AlMe2(OiPr) adsorbed on bare β-Ga2O3(010), 0.73 intact molecules per nm² | r2SCAN+rVV10 (remark: not checked against measurements; counts from the monomer, though the vapour can be largely dimers; the surface is metastable, as it has a lower form; at best metastable, as a reacted form is lower in r2SCAN+rVV10) | electronic adsorption energy ΔE_ads, exothermic negative: -4.34 eV
polar orthorhombic (Pca21) HfO2 with Ho on 6.25% of the cation sites and compensating vacancies on 1.56% of the O sites, stress-free, one quasi-random Hf30Ho2O63 cell, single domain, axis 1 the long one and 3 along the polarization as counted from fluorite | DFT (LDA) (remark: not checked against measurements) | piezoelectric modulus d33: -2.6 pm/V | piezoelectric modulus d31: -0.8 pm/V | piezoelectric modulus d32: -2.1 pm/V | piezoelectric modulus d15: -1.2 pm/V | piezoelectric modulus d24: 7.6 pm/V | thin-film piezoelectric coefficient d33,f along c, substrate-clamped: -3.61 pm/V